Simulation summary

r2SCAN+rVV10 gives the (100) surface of Ta4Nb3Te14 (Ama2) a work function of 5.12 eV. r²SCAN predicts that a (111) slab of NiP (Pbca) (without spin polarization) has a work function of 5.12 eV. r²SCAN predicts that the (010) surface of V3Mn5Si16 (P21/m) has a work function of 4.85 eV. GGA-PBEsol predicts that the (001) surface of TaPt (Pmma) has a work function of 5.19 eV. r2SCAN+rVV10 gives the (0001) surface of Sn (P6/mmm) a work function of 4.25 eV. In experiments on Sn (hexagonal), the work function is 4.38 eV (photoelectric effect). r²SCAN predicts that a (101) slab of AcAl₂ (I4₁/amd) has a work function of 2.77 eV. RPBE gives a (001) slab of telluropalladinite (Pd₉Te₄) a work function of 4.49 eV. r²SCAN predicts that the (116) surface of SmTc2Si2 (I4/mmm) has a work function of 4.04 eV. r²SCAN gives a (111) slab of Ba₃InN (Pm-3m) a work function of 2.44 eV. r²SCAN predicts that a (114) slab of CPaSi₂V₂ (I4/mmm) has a work function of 3.24 eV. r2SCAN+rVV10 predicts that a (211) slab of FeB-type SiTh has a work function of 3.22 eV. r²SCAN gives a (20-21) slab of BeIrZr (P-62m) a work function of 4.14 eV.